Calculated properties

DFT-r2SCAN predicts that FeNi6As [P4/mmm] has a formation enthalpy of -0.1 eV/atom.
DFT-r2SCAN predicts that LaPtAlSi2 [I4mm] has a bare Drude plasma energy of 4.78 eV, a minimum principal-axis bare plasma energy ħω_p,min of 3.82 eV, a position of the lowest plasmon resonance of 15.43 eV, a solar absorptivity of the opaque material of 43 %, a luminous transmittance T_lum for a 10 nm thin film of 22 % and a width of the photon-energy range with hyperbolic dispersion of 0.00 eV.
r2SCAN+rVV10 gives AgZnBr3 [C2/m] an average partial charge on silver by Bader partitioning of 0.52 e, an average partial charge on zinc by Bader partitioning of 1.02 e and an average partial charge on bromine by Bader partitioning of -0.51 e.
DFT-r2SCAN predicts that KCuZnF6 [Imma] has a b-axis electron effective mass of 1.7 m_0, a m_e* along c of 6.1 m_0 and an effective mass of electrons along the crystallographic a axis of 7.8 m_0.
r2SCAN+rVV10 gives BiNb3Te3 [P63/m] a bare Drude plasma energy of 1.16 eV, a minimum principal-axis bare plasma energy ħω_p,min of 0.89 eV, a position of the lowest plasmon resonance of 18.29 eV, a solar absorptivity of the opaque material of 57 %, a luminous transmittance T_lum for a 10 nm thin film of 31 % and a width of the photon-energy range with hyperbolic dispersion of 0.00 eV.
DFT-r2SCAN gives dizirconium carbide (Zr2C) [R-3m] a Zr 4d partial density of states at the Fermi level per eV per Zr atom of 0.69 and a C 2p partial density of states at the Fermi level per eV per C atom of 0.069.
DFT-r2SCAN predicts that ordered Mg1.5Zn1.5Ga4 [Immm] has a mean atomic volume of 17 A^3/atom.
DFT-r2SCAN predicts that Eu2IrGa3 [P63/mmc] has a density of states at the Fermi level of 0.81 per eV per atom.
r2SCAN+rVV10 shifted to the HSE06 gap predicts that Ba2CaAl2Sb4 [C2/m] has an index of refraction at 589 nm almost perpendicular to the ab-plane of 3.43, a refractive index for 589 nm light polarised parallel to the b-axis of 3.79 and a refractive index for 589 nm light polarised at an angle of 7° to the a-axis of 3.89.
DFT-r2SCAN predicts that CaCuP2O7 [P-1] has an electron effective mass along [110] of 9.7 m_0 and a conduction-band effective mass at 4° from [1−10] of 24 m_0.
DFT-r2SCAN gives Sc3NiSi3 [Pnma] a net magnetization of 0.0 μB per atom.
DFT-HSE06 predicts that Np(OH)2Cl [P21/m] has a theoretical E_g^dir of 3.67 eV.